Calculated properties

- trigonal YPbCsI6 [P312]: r2SCAN+rVV10 energy offset between the first and second valence bands 0.30 eV
- orthorhombic calcium pentafluoroaluminate (CaAlF5) [Immm]: r²SCAN energy offset between the first and second valence bands 0.05 eV